DFT results

We ran DFT-HSE06 on a defect pair of the oxygen vacancy and a silicon dopant on an aluminum site in alpha-aluminium oxide (R-3c) (charge 0, spin 1/2, about C1 symmetry, nucleus: Al with 5 O at 1.87 to 2.05 Å, 3.11 Å from the atom with the most spin) (remark: this charge is never the stable one) and found that its e²qQ/h of ²⁷Al is 5.01 MHz, its asymmetry parameter η is 0.55, its N↑ − N↓ in the atom's Voronoi cell is 0.218 electrons, its atomic s spin population ρ_s (PAW sphere) is 0.052 electrons, its local p-channel spin population (PAW-sphere projection) is 0.043 electrons and its atomic d spin population ρ_d (PAW sphere) is 0.010 electrons.
When an arsenic dopant on an aluminum site in wurtzite aluminium nitride (P63mc) (charge -1, spin 1/2, about Cs symmetry, nucleus: Al with 4 N at 1.88 to 1.90 Å, 5.07 Å from the atom with the most spin, mean of 2 alike) is calculated with r2SCAN on HSE06 geometries (remark: this charge is never the stable one), the e²qQ/h of ²⁷Al is 1.60 MHz and the N↑ − N↓ in the atom's Voronoi cell is 0.004 electrons.